DFT results

According to r²SCAN, LuIrSn in P-62m has a ρ_calc of 13.30 g/cm3, an energy relative to the most stable decomposition products of -88 meV/atom, a cohesive energy of 5.79 eV/atom and a DOS at the Fermi level of 0.56 per eV per atom.